Calculated properties

Calculations on a (10-10)-oriented ordered Ta1.5Nb1.5Pt surface (R32) (4.2 Å film) with HSE03 (remark: doubtful: it includes the strain energy of another functional's geometry) yield a surface energy of 2.76 J/m2.
Calculations on a (010)-oriented Pb2CdSe2Te surface (Immm) (9.1 Å film) with DFT-r2SCAN yield a surface energy of 0.28 J/m2.
With vdW-DF-cx, we obtain for a (10-10)-oriented surface of La-Ir compound LaIr (P63/mmc) (7.7 Å film) (remark: doubtful: it includes the strain energy of another functional's geometry) a surface energy of 1.37 J/m2.
With DFT-r2SCAN, we obtain for a (010)-oriented surface of strontium tin sulfide SrSnS2 (Cm) (5.9 Å film) a surface energy of 0.23 J/m2.
With HSE12s, we obtain for a (010)-oriented α-PbO2 surface (Pbcn) (11.9 Å film) (remark: doubtful: it includes the strain energy of another functional's geometry) a surface energy of 1.02 J/m2.
With DFT-PBEsol, we obtain for a (100)-oriented surface of Fe-Co-Ni compound FeCo5Ni2 (I4/mmm) (6.9 Å film) a surface energy of 2.85 J/m2.
With DFT-r2SCAN, we obtain for the (11-20) surface of MgPbSnSe3 (P3m1) (10.3 Å film) a surface energy of 0.37 J/m2.
Calculations on a (010)-oriented surface of hafnium oxide Hf4O (Fdd2) (13.9 Å film) with SOGGA (remark: doubtful: it includes the strain energy of another functional's geometry) yield a surface energy of 2.79 J/m2.
With DFT-HSE06, we obtain for the (110) surface of CeSi2 (I41/amd) (8.6 Å film) (remark: doubtful: it includes the strain energy of another functional's geometry) a surface energy of 0.95 J/m2.
Calculations on a (110)-oriented surface of Zr-Au-Zn compound Zr2AuZn (P4/mmm) (8.7 Å film) with DFT-r2SCAN yield a surface energy of 1.56 J/m2.
Calculations on a (110)-oriented ordered Hf0.5Zr0.5Ag surface (P4mm) (7.3 Å film) with WC (remark: doubtful: it includes the strain energy of another functional's geometry) yield a surface energy of 1.88 J/m2.
Calculations on a (0001)-oriented surface of Mg-Pt compound Mg4Pt3 (R-3m) (7.1 Å film) with PET-OMAD-S (machine-learned potential) yield a surface energy of 0.94 J/m2.